Compound & Space group & Case & Theory & Remark & Result & measured \\
\hline
tetragonal Pt$_{4}$CsSi$_{4}$ & I4/m, No. 87 & - & r2SCAN & - & shear modulus 34 GPa; Young's modulus 93 GPa & - \\
cubic Pb$_{26}$CsSe$_{26}$Br & Fm$\bar{3}$m, No. 225 & - & r2SCAN & - & formation energy -0.70 eV per atom & - \\
orthorhombic BiAu$_{2}$Ba$_{2}$ & Immm, No. 71 & - & r2SCAN+rVV10 & - & density 9.43 g/cm³; energy above competing phases 64 meV/atom; cohesive energy 3.76 eV/atom; states at Fermi level 0.35 per eV per atom & - \\
Sc2C3 & I4/mmm & - & r2SCAN & - & volume 11.5 Å³ per atom & - \\
triclinic IrY$_{14}$Li$_{2}$O$_{14}$I$_{19}$ & P$\bar{1}$, No. 2 & - & r2SCAN & - & shear modulus 21 GPa; Young's modulus 51 GPa & - \\
Sc3Mg6ReAg8Sn9 & Imm2 & - & r2SCAN & - & density 6.49 g/cm³; cohesive energy 3.23 eV/atom; states at Fermi level 0.457 per eV per atom & - \\
ZnAu2SnS4 & I-4 & (103) surface & r2SCAN+rVV10 & perhaps lowered by a distortion & surface energy 0.41 J/m² & - \\
Mg2CuZn3 & P63/mmc & (11-22) surface & r2SCAN & - & surface energy 1.26 J/m² & - \\
Sr2NiNbO6 & I4/m & (100) surface & r2SCAN & - & work function 5.63 eV & - \\
Tm & Fm-3m & (100) surface & r2SCAN & - & surface energy 1.11 J/m² & - \\
trigonal BeCu$_{7}$Sc$_{4}$ (11$\bar{2}$2) surface & P$\bar{3}$m1, No. 164 & - & r2SCAN & - & work function 3.73 eV & - \\
2H-barium manganese trioxide & P6$_{3}$/mmc, No. 194 & - & r2SCAN+U & - & density 5.83 g/cm³; energy above competing phases -26 meV/atom & BaMnO3 (β, hexagonal, P63/mmc): density = 6.07 g/cm³ (pycnometry) \\
monoclinic CoZnNa$_{2}$O$_{4}$ & P2/c, No. 13 & - & r2SCAN & - & density 4.85 g/cm³; energy above competing phases -2 meV/atom; cohesive energy 3.98 eV/atom & - \\
trigonal magnesium difluoride & P$\bar{3}$m1, No. 164 & - & r2SCAN+rVV10 & - & net magnetic moment 0.00 μB per atom & - \\
monoclinic MgLi$_{2}$Cs$_{3}$PSeS (001) surface & P2$_{1}$/m, No. 11 & - & r2SCAN+rVV10 & - & semilocal ionisation energy 1.59 eV; semilocal electron affinity -0.33 eV & - \\
Cs2Rb11Ag2P5 & P63/mmc & - & r2SCAN+rVV10 & - & volume 37.2 Å³ per atom & - \\
Mg3Rh2Cu2CdSb4 & Pm & (100) surface & r2SCAN & on the RhCdSb side of (100), next to Rh & barrier to splitting adsorbed H2 in r2SCAN 0.05 eV; transition-state energy for splitting H2 in r2SCAN -0.25 eV; energy of H2's fragments side by side in r2SCAN -0.42 eV & - \\
Cs2ZrSnTe4 & P2/c & (10-1) surface & r2SCAN+rVV10 & - & surface energy 0.26 J/m² & - \\
MgCdBe2S4 & I-4 & - & r2SCAN & - & formation energy -1.18 eV per atom & - \\
tetragonal Pd$_{15}$Se$_{2}$ & P4mm, No. 99 & - & r2SCAN & - & mean surface energy of the equilibrium shape 0.91 J/m²; share of the equilibrium shape on its main form of face 52 %; flatness of the equilibrium shape 2.43; elongation of the equilibrium shape 1; sphericity of the equilibrium shape 0.81; formation energy of a 5 nm particle 0.058 eV per atom & - \\
tetragonal NiFeP (211) surface & P4/nmm, No. 129 & - & r2SCAN & - & work function 4.79 eV & - \\
orthorhombic V$_{2}$Ni$_{5}$O$_{8}$ & Immm, No. 71 & - & r2SCAN+U & - & bulk modulus 187 GPa & - \\
K2Hf3Pd9As3P4 & P21/m & - & r2SCAN+rVV10 & - & volume 17.0 Å³ per atom & - \\
cubic Sc$_{2}$Sr$_{3}$Si$_{3}$O$_{12}$ (211) surface & Ia$\bar{3}$d, No. 230 & - & r2SCAN & may be polar & surface energy 1.77 J/m² & - \\
orthorhombic MnHfAs & Pnma, No. 62 & - & r2SCAN & - & elongation of the equilibrium shape 1.05; flatness of the equilibrium shape 1.05; share of the equilibrium shape on its main form of face 34 %; mean surface energy of the equilibrium shape 1.52 J/m²; formation energy of a 5 nm particle -0.570 eV per atom; sphericity of the equilibrium shape 0.94 & - \\
monoclinic MoW$_{2}$Ta (201) surface & C2/m, No. 12 & - & r2SCAN & - & surface energy 3.53 J/m² & - \\
tetragonal Sc$_{2}$Te & P4/nmm, No. 129 & - & r2SCAN & - & surface energy of the lowest termination of the easiest face 0.31 J/m²; work function of the lowest termination of the easiest face 3.73 eV & - \\
monoclinic V$_{2}$Tl$_{3}$KSb$_{2}$O$_{12}$ (010) surface & Pm, No. 6 & - & r2SCAN+rVV10 & may be polar & surface energy 0.99 J/m² & - \\
trigonal Ti$_{9}$O$_{2}$N$_{4}$ (11$\bar{2}$2) surface & P$\bar{3}$c1, No. 165 & - & r2SCAN & - & surface energy 2.26 J/m² & - \\
rhombohedral Sb$_{9}$Te & R$\bar{3}$m, No. 166 & - & r2SCAN+rVV10 & - & density 6.55 g/cm³; energy above competing phases 18 meV/atom; cohesive energy 2.77 eV/atom; states at Fermi level 0.19 per eV per atom & - \\
tetragonal SnIn$_{2}$ZnP$_{4}$ (101) surface & I$\bar{4}$2m, No. 121 & - & r2SCAN & - & surface energy 0.84 J/m² & - \\
monoclinic Ti$_{2}$Zr$_{4}$La$_{2}$N$_{9}$ & C2/m, No. 12 & - & r2SCAN & - & bulk modulus 187 GPa & - \\